Relaxed structures from a DFT study of the reaction HCOOH* + I* → HCOO* + HI* on Mo(110) precovered with 5.3 I per nm²

They can include metastable forms and reference structures, such as a clean host or a free molecule. Learned potentials proposed many of the starting structures, and made any amorphous part.

A slab (I6Mo64), relaxed in rev-vdW-DF2 with the first 32 atoms held:
70
Lattice="10.9074 0 0 -3.6358 10.2836 0 0 0 25" pbc="T T F"
Mo 0 0 6
Mo 2.727 0 6
Mo 5.454 0 6
Mo 8.181 0 6
Mo -0.909 2.571 6
Mo 1.818 2.571 6
Mo 4.545 2.571 6
Mo 7.272 2.571 6
Mo -1.818 5.142 6
Mo 0.909 5.142 6
Mo 3.636 5.142 6
Mo 6.363 5.142 6
Mo -2.727 7.713 6
Mo 0 7.713 6
Mo 2.727 7.713 6
Mo 5.454 7.713 6
Mo 0.909 1.285 8.226
Mo 3.636 1.285 8.226
Mo 6.363 1.285 8.226
Mo 9.089 1.285 8.226
Mo 0 3.856 8.226
Mo 2.727 3.856 8.226
Mo 5.454 3.856 8.226
Mo 8.181 3.856 8.226
Mo -0.909 6.427 8.226
Mo 1.818 6.427 8.226
Mo 4.545 6.427 8.226
Mo 7.272 6.427 8.226
Mo -1.818 8.998 8.226
Mo 0.909 8.998 8.226
Mo 3.636 8.998 8.226
Mo 6.363 8.998 8.226
Mo 0.008 0.001 10.45
Mo 5.446 -0.001 10.448
Mo 1.809 2.578 10.414
Mo 0.01 7.705 10.414
Mo 2.727 0 10.473
Mo 8.181 0 10.479
Mo -0.91 2.588 10.468
Mo 4.555 2.566 10.479
Mo 7.282 2.564 10.464
Mo 0.91 5.142 10.465
Mo 3.646 5.129 10.462
Mo 6.363 5.142 10.482
Mo 9.08 5.155 10.462
Mo 2.728 7.696 10.468
Mo 5.443 7.718 10.464
Mo 8.17 7.718 10.479
Mo 0.885 1.308 12.643
Mo 3.578 1.341 12.561
Mo 9.144 1.272 12.565
Mo 0.066 3.833 12.581
Mo 5.511 3.829 12.605
Mo 2.705 3.885 12.645
Mo -0.886 6.399 12.643
Mo 1.756 6.45 12.58
Mo 7.217 6.455 12.605
Mo -1.758 8.942 12.562
Mo 0.934 8.976 12.642
Mo 3.583 9.013 12.565
Mo 6.353 1.286 12.744
Mo 8.188 3.885 12.735
Mo 4.538 6.4 12.734
Mo 6.374 8.997 12.745
I 4.656 0.288 14.949
I -2.838 9.993 14.949
I 8.057 2.052 14.98
I 4.166 4.426 14.989
I 8.563 5.855 14.988
I 4.667 8.232 14.981
